{"compound": "HfZrVO6", "space_group": "P3m1", "method": "SevenNet-0 (machine-learned potential)", "elastic constant C44 [GPa]": 124.2, "Poisson's ratio (Hill average)": 0.335, "longitudinal speed of sound in a polycrystal [km/s]": 6.666, "transverse speed of sound in a polycrystal [km/s]": 3.322, "elastic Debye temperature [K]": 507.0}
{"compound": "BeZn3Hg3S7", "space_group": "R3m", "method": "PET-OMat-S (machine-learned potential)", "elastic constant C44 [GPa]": 23.37}